Simulation summary

At the BEEF-vdW level, Mg2ScZn6 (space group P6/mmm, #191) (in the unit cell of Mg2TiZn6) shows an electronic density of states near the Fermi level (within about 0.2 eV) of 0.473 states/eV per atom.

At the r²SCAN level, MgGa2Al2 (space group I4/mmm) shows an electronic density of states near the Fermi level (within about 0.2 eV) of 0.265 states/eV per atom.

At the HSE level, Co3NiRh2 (space group C2/m, #12) (uniaxially strained by -1% along [001]) shows an electronic density of states near the Fermi level (within about 0.2 eV) of 0.322 states/eV per atom, a DOS spin polarization near EF of -20.76 % and a max. atomic spin moment ms of 2.303 Bohr magnetons.

According to DFT-LDA, Al3CuFe2 (space group P4/mmm, #123) (+1.5% axial strain along [110] at fixed cross-section) has an electronic density of states near the Fermi level (within about 0.2 eV) of 0.830 states/eV per atom, a DOS spin polarization near EF of -18.81 % and a max. atomic spin moment ms of 0.142 Bohr magnetons.

At the DFT-LDA level, CdSi2SrZn (space group I-4m2, #119) shows an electronic density of states near the Fermi level (within about 0.2 eV) of 0.209 states/eV per atom.

At the HSE level, barium diazenide (space group I4/mmm, #139) shows an electronic density of states near the Fermi level (within about 0.2 eV) of 0.429 states/eV per atom and a ⟨vF⟩ of 6.927 10⁵ m/s.

According to r²SCAN, Ir2VZn (space group P4/mmm, #123) has an electronic density of states near the Fermi level (within about 0.2 eV) of 0.722 states/eV per atom, a ⟨vF⟩ of 5.030 10⁵ m/s, a Drude plasma energy ħω_p averaged over directions of 6.817 eV, an ωp (basal plane) of 6.718 eV, a bare c-axis plasma frequency ωp,c of 7.010 eV and a directionally averaged resistivity–mean free path product of 6.699 10⁻¹⁶ Ω m².

At the HSE level, CGe3 (space group R3m, #160) shows an electronic density of states near the Fermi level (within about 0.2 eV) of 0.104 states/eV per atom.